Simulation summary

gaseous SiClBr3, name: tribromochlorosilane / binary-encounter-Bethe (BEB) theory on G0W0 levels//ωB97X-D3(BJ) (remark: not checked against measurements) / total electron ionization cross section at 12 eV: 0.396 Å² / total electron ionization cross section at 15 eV: 3.14 Å² / total electron ionization cross section at 20 eV: 7.96 Å² / total electron ionization cross section at 30 eV: 13.9 Å² / total electron ionization cross section at 50 eV: 18.0 Å² / total electron ionization cross section at 70 eV: 18.3 Å²
gas-phase ligand exchange MoCp(CO)2(NO) + Al(CH3)3 → Mo(CH3)(CO)2(NO) + Al(CH3)2Cp / ωB97M-V//ωB97X-D3(BJ) (remark: not checked against measurements) / enthalpy of reaction at 298 K: 235.9 kJ/mol / ΔG of reaction at 100 °C and 1 bar: 224.6 kJ/mol / ΔG of reaction at 200 °C and 1 bar: 221.4 kJ/mol / ΔG of reaction at 300 °C and 1 bar: 218.0 kJ/mol / ΔG of reaction at 400 °C and 1 bar: 214.6 kJ/mol
perovskite-type BaZrO3 in which indium replaces 1 of the zirconium atoms and fluorine replaces 1 of the oxygen atoms in 8 formula units, min-energy config. found, stress = 0, SG Pm / r²SCAN+rVV10 (remark: not checked against measurements; its symmetry isn't settled) / fraction of O character at the top of the valence band: 0.87 / fraction of In character at the top of the valence band: 0.09 / proportion of the conduction band edge derived from zirconium states: 0.90 / proportion of the conduction band edge derived from barium states: 0.06 / proportion of the conduction band edge derived from oxygen states: 0.05
I2* dissociation into 2 I* on the Al/Rh-terminated RhAl(110) surface / harmonic transition-state theory on rev-vdW-DF2 (remark: this method missed its lab check on barriers; no saddle, as the path falls straight to the products; a reactant or product has no intact minimum) / common logarithm of the rate constant of the back reaction in s⁻¹ per site, at 300 °C and unit coverages: -9.3
a 5-atom Mo cluster on bare GaN(10-10), lowest form found, unreacted with the surface / DFT-PBEsol (remark: the same calculation in r2SCAN+rVV10 missed its lab check; the intact adatom is only metastable) / cluster binding energy per atom vs. separated adatoms on the surface (positive = bound): 1.66 eV
Si3N4 in #159, α-Si3N4-type, uniaxial tension along [2-1-10], other stresses relaxed / DFT-r2SCAN / length of the most stretched Si–N bond at 0% tensile strain: 1.739 Å / length of the most stretched Si–N bond at 1% tensile strain: 1.747 Å / length of the most stretched Si–N bond at 2.5% tensile strain: 1.759 Å / length of the most stretched Si–N bond at 5% tensile strain: 1.780 Å / length of the most stretched Si–N bond at 7.5% tensile strain: 1.805 Å / length of the most stretched Si–N bond at 10% tensile strain: 1.833 Å
HfSiO4 in I41/amd, N on O's site next to Si on Hf's site, charge 0, spin 1/2, about Cs symmetry, nucleus: O with 1 Si at 1.63 Å and 2 Hf at 2.11 to 2.27 Å, 2.92 Å from the atom with the most spin, mean of 2 alike / PBEsol on HSE06 geometries (remark: the sign means little, as η is near 1) / ¹⁷O nuclear quadrupole coupling e²Qq/h: -2.53 MHz
GaSb-I, interstitial iron atom / r²SCAN+rVV10 (remark: a lower state may be missing) / N_unpaired (q = +1): 3 / N_unpaired (q = 0): 2 / Fe site-projected magnetic moment inside the PAW augmentation sphere, defect charge +1: 2.84 Bohr magnetons / Fe site-projected magnetic moment inside the PAW augmentation sphere, defect charge 0: 2.37 Bohr magnetons